First-principles data

Crystal & System & Theory & Remark & Log10 of the forward rate constant in s⁻¹ (200 °C) & Log10 of the forward rate constant in s⁻¹ (300 °C) & Log10 of the forward rate constant in s⁻¹ (400 °C) & Log10 of the backward rate constant in s⁻¹ (300 °C, per site at unit coverages) \\
\hline
elementary step CH3C(C)CHC(C)CH2* + * → CH3C(C)CHC(C)CH* + H* on Ru(0001) & - & harmonic transition-state theory on r²SCAN+rVV10//rev-vdW-DF2 & the same calculation in rev-vdW-DF2 missed its lab check on barriers & 6.5 & 7.7 & 8.5 & 8.2 \\
CO(ads) → C(ads) + O(ads) on Mo(110) covered with 8.9 C atoms nm⁻² & lateral cell area: 1.12 nm² & harmonic transition-state theory on rev-vdW-DF2 & this method missed its lab check on clean surfaces' barriers; the surface itself rearranges; the layer rearranges into a higher form than its reference, and a lower one may exist; the layer has a lower arrangement that the search missed; may include a further rebuilding of the surface & 5.1 & 6.5 & 7.4 & -7.8 \\